Simulation summary

Randomly placed Ga atoms on Si sites in TiSi₂ (Fddd) (Si-site fraction 18%, overall site fraction 11.9/100) was studied in LDA on PBEsol geometries, where its Fermi-level DOS per atom equals 0.50 states/(eV atom). Within HSE06 on r²SCAN geometries, a Zn atom (bonded to 4 O; 3.62 Å from the defect) (the lower in coupling of 2 such) at interstitial H (charge -1; as H on metal; nearest metals Zn at 1.7 Å, Zn at 1.7 Å, Zn at 2.6 Å, Zn at 2.7 Å and Zn at 2.9 Å) in In-Zn-O in the amorphous phase (In:Zn at. ratio 1:2) (remark: such values missed their lab check; a learned potential made the glass; usually not the lowest form at this charge; includes a lasting rearrangement of the glass) is found to have a ⁶⁷Zn quadrupole coupling constant (C_Q) of -11.7 MHz. Within PBE0-D3(BJ)//ωB97X-D3(BJ), the gas-phase dissociative ionization e⁻ + Pt(C2Me2)(CO)2 → Pt(CO)2 + MeC≡CMe⁺ + 2 e⁻ (C2Me2: 2-butyne) (remark: not checked against measurements) is found to have a thermochemical onset at 0 K of 10.51 eV. Within PBEsol at r²SCAN's lattice, N on the As site next to O on the As site in zinc-blende GaAs (charge state +1, Cs symmetry) is found to have a length of the shortest N–Ga bond at the defect center in a supercell of 64 lattice sites with single-k-point sampling of 1.971 Å and an O–Ga separation averaged over 3 neighbours of the defect's oxygen atom (64-site supercell, single-k-point sampling) of 2.010 Å. Within DLPNO-CCSD(T)/CBS//B3LYP-D4 plus ωB97M-V/SMD solvation, the aqueous cleavage of the Si-Si bond of SiH(OH)2-SiH3 (a cluster model of silicon) by water (helped by NH3) (3 further explicit waters, etchant at 1 mol/L, associative path) (remark: this method missed its lab check; the change with temperature is unreliable) is found to have a log₁₀(k_TST/s⁻¹) per bond (80 °C, [etchant] = 1 M) of 2.3. the reaction Pt(C2H5)F5* + H* → PtF5* + C2H6* on Pt(111) was studied in rev-vdW-DF2 (remark: this method missed its lab check; only an estimate, as no saddle converged), where its activation energy relative to the separately adsorbed reactants equals 1.79 eV. Within r2SCAN, antipolar orthorhombic (Pbca) Hf0.5Zr0.5O2 with Ti on 12.5% of the cation sites (clamped to the polar phase's (001) plane at -2% biaxial strain, in its own lowest orientation, one quasi-random Hf14Zr14Ti4O64 cell) (remark: not checked against measurements) is found to have a shortest cell edge in the pseudocubic setting of 4.909 Å, a median of the three pseudocubic lattice parameters of 5.161 Å and a pseudocubic long-axis length of 5.212 Å. Mo on the In site next to the O self-interstitial in cubic In₂O₃ (minimum-energy configuration at every charge state) was studied in HSE06 (remark: an unsure charge correction; not checked against measurements), where its pressure coefficient of ε(+3/+1) − E_V equals -15 meV/GPa and its d(E_C − E_T)/dp, +3/+1 level equals 52 meV/GPa. The reaction Si-N + H2 → Si-H + H-N of one molecule with one Si-N bond in amorphous phase of Hf₂Si₂O₅N₂ (at one 1.68 Å bond picked for a low transition state, with the attacked Si bonded to 2 O and 2 N, and the leaving N to 2 Si and 1 Hf at angles of 121° and 128° to the bond) was studied in r²SCAN+rVV10 (remark: this method missed its lab check on reaction energies; a learned potential made the glass; other bonds change too; the search is unsure in glasses with a metal; the attacked bond doesn't fully break), where its overall reaction energy from the free gas molecule and guest-free glass to the product (negative if downhill) equals 0.34 eV. Within PBEsol, polar Pca2₁ Hf₀.₅Zr₀.₅O₂ with cation-site fractions of 6.25% Y and 3.12% W (stress-free, Zr₁₅Hf₁₄Y₂WO₆₄ SQS supercell, one configuration) (remark: not checked against measurements) is found to have a theoretical VBM–CBM gap (counting any defect levels) of 2.6 eV. Within DD-PBE0 on HSE06 geometries, F on the O site next to Sc on the Hf site in polar orthorhombic HfO₂ (Pca2₁) (charge -1, spin 1/2, on the O site with 3 Hf at a mean 2.10 Å, about C1 symmetry, nucleus: Sc with 6 O at 2.11 to 2.36 Å and 1 F at 2.14 Å, part of the defect, 3.89 Å from the atom with the most spin) (remark: transition-metal guests' couplings missed their lab check; this charge is never the stable one; the electron may be partly the host's own) is found to have a scandium-45 isotropic hyperfine constant of -2.43 MHz and a b(⁴⁵Sc) (where A_∥ = a + 2b) of -0.65 MHz. Vanadium on the Zr site in monoclinic ZrO₂ (minimum-energy configuration at every charge state) was studied in DD-r²SCAN (remark: the supercell may bias an open shell's anisotropy; not checked against measurements), where its change in formation energy per unit tensile biaxial strain in the (001) plane for charge state -1 with the Fermi level at the valence band maximum equals 36 meV/% and its strain sensitivity of the charged-state formation energy at the VBM, q = -1, uniaxial tensile stress along [100], signed per unit tensile strain equals -30 meV/%. Pt on the Mg site in ordered Mg₀.₁₂₅Zn₀.₈₇₅Se (F4̄3m) (ordered alloy) was studied in DD-RSH-CAM, where its highest thermodynamically stable charge state equals 1 e. Within PBEsol, AlN:B,Gd (12.5 and 12.5 cat%, respectively), layered hexagonal structure with the layers fixed flat (stress-free, Al₃₆B₆Gd₆N₄₈ SQS supercell, one configuration) (remark: not checked against measurements) is found to have an a lattice parameter of 3.398 Å and a lattice constant c of 4.258 Å. Within r²SCAN+rVV10, an N atom (in C6H16NSi; bonded to 2 C and Si, and to Al of the surface) of the adsorbed product of the step SiH3* → SiH2* + H* (earlier: SiH3(NiPr2) dissociates at its bond to NiPr2) on bare α-Al2O3(0001) (coverage 0.73 per nm²) (remark: the product may have lower forms) is found to have a minimum bond distance r_min(N–C) of 1.51 Å, a longest N-C bond distance of 1.52 Å, a bonded N–Si distance of 2.10 Å, a d(N–Al_surf) of 1.91 Å and a height relative to the topmost heavy atom of the surface before adsorption of 2.2 Å. Within DD-RSH-CAM, Ti on Ga's site in Ga7AlAs8 (F-43m) (an ordered alloy, on the 24g site with 4 As neighbours at a mean 2.46 Å) (remark: this method missed its lab check on levels) is found to have a PL FWHM (300 K, hole capture, initial charge -1) of 0.18 eV.